First-principles data

compound, space group, functional, bulk modulus K [GPa]
orthorhombic Fr₄CuBr₃, Cmmm, r2SCAN meta-GGA, 10
trigonal Ba₆As₄BiSb, P31m, r2SCAN meta-GGA, 33
tetragonal IrSn₄, P4/nbm, PET-OMAD-S (machine-learned potential), 79
orthorhombic Mg₃Pd₃Ga₂, Cmcm, MACE-MPA-0 (machine-learned potential), 76
Sc6RuGa2, P-62m, PET-OMat-S (machine-learned potential), 69
orthorhombic HfZrNi₃, Cmc2₁, PET-OMat-S (machine-learned potential), 154
cubic TiRuRhIn, F4̄3m, DFT (PBEsol), 210
monoclinic WNiRu₃, Cm, PET-OMat-S (machine-learned potential), 270